Computed values

compound, space group, system, functional, isotropic ¹⁴N hfcc [MHz], nitrogen-14 anisotropic hyperfine parameter (A∥ − a)/2 [MHz], ¹⁴N nuclear quadrupole coupling constant [MHz], Voronoi spin population of the atom [electrons]
wurtzite AlN, P63mc, "Hf on Al's site next to a vacancy of Al, charge 0, spin 1, about Cs symmetry, nucleus: N with 4 Al at 1.89 to 1.90 Å, 2.9 Å from the atom with the most spin, mean of 2 alike", DD-PBE0 on HSE06 geometries, 2.00, 1.12, 0.03, 0.037